Computed values

We ran LDA on ordered Cd0.2Hg0.8Se0.2Te0.8 in No. 160 (remark: doubtful: it includes the strain energy of another functional's geometry) and found that its energy of formation is -0.2 eV per atom. When SrMgAu2Zn2 in No. 164 is calculated with PET-OMat-S (machine-learned potential), the energy of formation is -0.5 eV per atom. We ran r²SCAN on TaHfW3 in I4mm and found that its energy of formation is 0.0 eV per atom. When Sc5Co4Cu in No. 123 is calculated with PET-OMat-S (machine-learned potential), the energy of formation is -0.4 eV per atom. When Cd3Al3SbAs2Se3 in No. 8 is calculated with r²SCAN, the energy of formation is -0.6 eV per atom. We ran r²SCAN on MnFe2Pd in No. 139 (remark: not the ground state) and found that its energy of formation is 0.0 eV per atom. When CaMgLi in No. 107 is calculated with PET-OMat-S (machine-learned potential), the energy of formation is 0.0 eV per atom. When BeHgGeSe4 in No. 82 is calculated with r²SCAN, the energy of formation is -0.5 eV per atom. When In2NBi in No. 129 is calculated with GGA-PBEsol, the energy of formation is 0.3 eV per atom. When Cs2RbInI4 in No. 10 is calculated with mBEEF, the energy of formation is -1.5 eV per atom. When Nb3CN2 in Amm2 is calculated with vdW-DF2, the energy of formation is -0.9 eV per atom. When CdTaN2 in No. 123 is calculated with TPSS (remark: doubtful: it includes the strain energy of another functional's geometry), the energy of formation is 0.0 eV per atom.